DFT results

At the CCSD(T)//ωB97X-D3(BJ) level, the gas-phase dissociative ionization e⁻ + AlMe2(SiMe3) → AlMe(SiMe3)⁺ + CH3 + 2 e⁻ (remark: not checked against measurements) shows a minimum energy thermochemically required for the reaction at 0 K of 9.13 eV.
At the r2SCAN-D4//ωB97X-D3(BJ) level, the gas-phase dissociative electron attachment e⁻ + MoCpH(CO) → MoCp(CO) + H⁻ (remark: not checked against measurements; a ground state's spin is unsure) shows a minimum energy thermochemically required for the reaction at 0 K of 2.00 eV.
At the ωB97M-V//ωB97X-D3(BJ) level, the fragmentation of an isolated Pt(CO)3(NH3) molecule into Pt(CO)3⁻ and NH3 upon electron attachment (remark: not checked against measurements) shows a minimum energy thermochemically required for the reaction at 0 K of -0.92 eV.
At the ωB97M-V//ωB97X-D3(BJ) level, dissociative electron ionisation of isolated W(NH2)3 (products: W(NH2)2, NH2⁺, 2 e⁻) (remark: not checked against measurements; a ground state's spin is unsure) shows a minimum energy thermochemically required for the reaction at 0 K of 15.28 eV.
According to r2SCAN-D4//ωB97X-D3(BJ), the gas-phase dissociative ionization e⁻ + WCl5(OMe2) → WCl4(OMe2)⁺ + Cl + 2 e⁻ (remark: not checked against measurements) has a minimum energy thermochemically required for the reaction at 0 K of 10.19 eV.
At the r2SCAN-D4//ωB97X-D3(BJ) level, the gas-phase dissociative electron attachment e⁻ + RuF2(CO) → RuF(CO)⁻ + F (remark: not checked against measurements) shows a minimum energy thermochemically required for the reaction at 0 K of 2.12 eV.
According to r2SCAN-D4//ωB97X-D3(BJ), the gas-phase dissociative ionization e⁻ + Sn(OH)(OiPr) → Sn(OH) + OiPr⁺ (rearranged) + 2 e⁻ (remark: not checked against measurements) has a minimum energy thermochemically required for the reaction at 0 K of 9.15 eV.
According to r2SCAN-D4//ωB97X-D3(BJ), the gas-phase ion-pair formation e⁻ + AlMe2(NH2) → AlMe2⁺ + NH2⁻ + e⁻ (remark: not checked against measurements) has a minimum energy thermochemically required for the reaction at 0 K of 10.16 eV.
According to B2GP-PLYP-D3(BJ)//ωB97X-D3(BJ), electron-impact cracking of SiCl3I gas to SiCl3⁺ + I + 2e⁻ (remark: not checked against measurements) has a minimum energy thermochemically required for the reaction at 0 K of 10.91 eV.
At the PBE0-D3(BJ)//ωB97X-D3(BJ) level, electron-impact cracking of SF4Br gas to SF3Br⁺ + F + 2e⁻ (remark: not checked against measurements; a species has a lower, rearranged form; the neutral has a lower form) shows a minimum energy thermochemically required for the reaction at 0 K of 11.34 eV.
At the r2SCAN-D4//ωB97X-D3(BJ) level, I⁻ production by DEA to gas-phase GaFI2 with GaFI as the neutral fragment (remark: not checked against measurements) shows a minimum energy thermochemically required for the reaction at 0 K of -0.20 eV.
At the PBE0-D3(BJ)//ωB97X-D3(BJ) level, the gas-phase ion-pair formation e⁻ + Si(tBu)Cl2 → SiCl2⁻ + tBu⁺ + e⁻ (remark: not checked against measurements) shows a minimum energy thermochemically required for the reaction at 0 K of 7.19 eV.